DFT-PBE run on MoGeSi (space group I4mm), (100) surface, 9.8 Å film finished: mean distance to the nearest neighbour = 2.604 Å, distance between the film's outermost nuclei = 8.338 Å, shortest distance between two atoms = 2.533 Å
DFT-PBEsol run on ReRu (space group R3̄m), (112̄0) surface plane, film 5.4 angstroms in thickness finished: mean distance to the nearest neighbour = 2.558 Å, distance between the film's outermost nuclei = 3.702 Å, shortest distance between two atoms = 2.545 Å